Calculated properties

Q: What does DFT (r2SCAN) give for a (001)-oriented La2Ni4Ge3As surface [P4mm] (spin-restricted)?
A: The surface energy is 1.23 J/m².